First-principles data

We ran r2SCAN+rVV10 on NaYGe2Br8 in P-1 and found that its Vzz(Ge) is -7.16 ×10²¹ V/m², its asymmetry parameter of the electric field gradient at Ge is 0.32, its magnitude of e²qQ/h at the Ge site is 33.9 MHz and its frequency of the uppermost Ge NQR line is 5.61 MHz.
When AmCdBi2 in I4/mmm is calculated with r2SCAN+rVV10, the EF-referenced center of mass of the occupied Bi 6s partial DOS is -11.13 eV, the Bi 6p electron count per atom (filled states) is 3.4 and the EF-referenced center of mass of the occupied Bi 6p partial DOS is -2.76 eV.
When Rb3HSe2O8 in C2/c is calculated with DFT (r2SCAN), the elastic stiffness constant C44 is 14.5 GPa, the elastic stiffness constant C55 is 13.6 GPa, the elastic stiffness constant C66 is 10.4 GPa, the elastic stiffness constant C15 is 0.6 GPa, the elastic stiffness constant C25 is 5.4 GPa and the elastic stiffness constant C35 is -1.2 GPa.
We ran DFT (r2SCAN) on Li3Ce2PaS6 in C2/m and found that its S 3p electron count per atom (filled states) is 4.7 and its EF-referenced center of mass of the occupied S 3p partial DOS is -4.24 eV.
We ran DFT (r2SCAN) on Sc3Zr2 in C2/c and found that its formation energy is 0.0 eV per atom.
We ran DFT (r2SCAN) on ordered FeTe1.5S0.5 in Pm and found that its modulus of rigidity is 25.1 GPa, its Young's modulus E is 62.7 GPa, its Poisson ratio (ν) is 0.25, its volumetric mass density is 6.23 g/cm³, its bulk modulus (K) is 37.7 GPa and its A^U is 1.0.
When CaNi2Ga2 in P4/nmm is calculated with DFT (r2SCAN), the plasma energy is 4.78 eV, the vF,rms is 4.94 ×10⁵ m/s, the λ × ρ0 is 11.3 ×10⁻¹⁶ Ω m², the minimum plasma energy ħω_p is 3.75 eV, the largest principal plasma frequency is 5.22 eV and the ρλ product along the best axis is 9.30 ×10⁻¹⁶ Ω m².
When TiIrZnGa in F-43m is calculated with DFT (r2SCAN), the NN Ir–Ga separation is 2.65 Å, the NN Ti–Ir separation is 2.65 Å and the NN Ti–Zn separation is 2.65 Å.